Simulation summary

[DFT (PBEsol)] Al4N3P (space group Cm): formation energy = -1.01 eV per atom